First-principles data

According to r2SCAN + transition-state theory with a kT/h prefactor, near-interfacial nitrogen vacancy in the SiO$_2$/GaN(1$\bar{1}$00) system (0.5 Å into the GaN from interface 1, total charge +1, reaction: the N vacancy + H2 → 2 H on its cations) (remark: one path at one site in one model; not checked against measurements) has a log10 k$_r$ (s⁻¹, ZPE-corrected, T = 125 °C) of -10.7 and a log10 k$_r$ (s⁻¹, ZPE-corrected, T = 400 °C) of -0.8.
At the ωB97M-V//ωB97X-D3(BJ) level, the gas-phase dissociative ionization e⁻ + MeSO3H → CH3SO3 + H⁺ + 2 e⁻ (parent molecule: methanesulfonic acid) (remark: not checked against measurements) shows a thermochemical threshold at 0 K of 18.06 eV.
At the RPBE ΔSCF on r2SCAN+rVV10 geometries level, a surface Ni atom (bonded to 4 Si, and to Cl of the adsorbate; 0.2 Å above the adsorbate-free surface's top heavy atom; one of 2 alike) beside intact adsorbed SOCl2 on bare NiSi(010), in the setting Pnma, whose b is the shortest axis (coverage 0.89 per nm²) (remark: its lab check passed, but had no case like this; the thin slab distorts; the surface is metastable, as it has a lower form; at best metastable, as a reacted form is lower) shows a binding energy offset of the nickel 2p3/2 photoemission peak from the substrate's own peak of -0.79 eV.
At the transition-state theory on r2SCAN+rVV10 level, the reaction Ru(dmbd)(CO)3 → Ru(dmbd)(CO)2* + CO* (Ru(dmbd)(CO)3 = tricarbonyl(2,3-dimethylbutadiene)ruthenium) at a full inhibitor layer of 3-hexyne (bound by hexyne → C6H9* + ½ H2; 3.2 per nm²) on bare Ru(0001) (1.57 nm² cell, gas at 10 Pa) (remark: not checked against measurements; with estimated vibrations) shows a log10 of the net rate per site in s⁻¹ at 150 °C, ignoring competing reactions of -20.1, a log10 of the net rate per site in s⁻¹ at 250 °C, ignoring competing reactions of -16.8 and a log10 of the net rate per site in s⁻¹ at 350 °C, ignoring competing reactions of -14.6.